triclinic ordered Mg0.125Zn0.5Cd0.375S0.25Se0.25Te0.5 (P1) was studied in vdW-DF2 (remark: doubtful: it includes the strain energy of another functional's geometry), where its formation energy from the elements equals -0.65 eV per atom.
Within r²SCAN, tetragonal Pd7CuAs2 (I4/mmm) is found to have a formation energy from the elements of -0.28 eV per atom.